Calculated properties

crystal & symmetry & case & theory & remark & substitution energy [eV] \\
\hline
tetragonal LuBi$_{2}$O$_{4}$At & P4/mmm, #123 & Pb on the Bi site, 1/8 substitution & r²SCAN & - & 0.42 \\
Pb4Sn2S5Se & Pm & P substituting for S (site 1 of 5), 1 in 20 & r2SCAN+rVV10 & doubtful: it includes the strain energy of another functional's geometry & 1.57 \\
Nb2Cr3Fe & R-3m & Sc substituting for Nb, 1 in 8 & GGA-PBEsol & - & 0.09 \\
tetragonal intermetallic Sc$_{4}$RhPd$_{3}$ & P4/mmm, #123 & Ag on the Pd site (next to 6 Pd and 8 Sc), 1/12 substitution & r2SCAN+rVV10 & - & 1.31 \\
TiCr2 & Fd-3m & V substituting for Cr, 1 in 16 & r²SCAN & - & -0.15 \\
alpha-Zn$_{3}$V$_{2}$O$_{8}$ & - & Nb on the vanadium site, 1/4 substitution & r²SCAN & - & -0.67 \\
T′-La2CuO4 & I4/mmm & Te substituting for Cu, 1 in 5 & r2SCAN+D3(BJ)-ATM & - & 0.21 \\
orthorhombic Al$_{3}$As$_{2}$Sb & Pmn2$_{1}$, #31 & Be on the Al site (next to 4 As), 1/12 substitution & r2SCAN+D3(BJ) & doubtful & 1.32 \\